{"compound": "beta-Ga2O3", "space_group": "C2/m", "system": "Sr on Ga's site, charge +2, spin 3/2, on the Ga site with 6 O at a mean 2.00 Å, about Cs symmetry", "method": "HSE06", "remark": "a lower, rearranged state exists; a state with opposed spins is lower; the ground state is unsure", "summed spin population Σρ(Ga) [electrons]": -0.05, "summed spin population Σρ(O) [electrons]": 3.04, "summed spin population Σρ(Sr) [electrons]": 0.02}